Compound, Symmetry, Case, Functional, Remark, Energy barrier [eV]
palladium monosilicide, No. 62, "single Si self-diffusion hop by the vacancy mechanism, migration path of 3.61 Å, initial-to-final site vector (0.15, -0.5, -0.5) in crystal coordinates", RPBE, not checked against measurements, 1.01
Al3Zr, Pm-3m, "jump of one host Al atom into a neighboring Al vacancy, 2.89 Å jump with fractional vector 0.5, 0.5, 0", DFT-r2SCAN, not checked against measurements, 1.00
copper, No. 225, "impurity-diffusion jump of one aluminum atom into a neighboring copper vacancy, migration path of 2.53 Å, initial-to-final site vector (0, 0.5, 0.5) in crystal coordinates", RPBE, not checked against measurements, 0.56
Ru2Si, Pnma, "jump of one host Si atom into a neighboring Si vacancy, 3.25 Å jump with fractional vector 0.4, -0.5, 0.2", RPBE, not checked against measurements, 3.05
vanadium disilicide, No. 180, "single Si self-diffusion hop by the vacancy mechanism, migration path of 2.47 Å, initial-to-final site vector (0.33, 0.16, 0.33) in crystal coordinates", DFT-PBEsol, not checked against measurements, 0.74
Ru, P63/mmc, "jump of one solute Ni atom into a neighboring Ru vacancy, 2.64 Å jump with fractional vector 0.33, 0.67, 0.5", RPBE, not checked against measurements; not relaxed in its magnetic state, 1.56
Re2Al, No. 139, "single Al self-diffusion hop by the vacancy mechanism, migration path of 2.98 Å, initial-to-final site vector (-1, 0, 0) in crystal coordinates", DFT-r2SCAN, not checked against measurements, 3.28
scandium monosilicide, No. 63, "single Si self-diffusion hop by the vacancy mechanism, migration path of 3.67 Å, initial-to-final site vector (0, 0, -1) in crystal coordinates", DFT-r2SCAN, not checked against measurements; not relaxed in its magnetic state, 3.38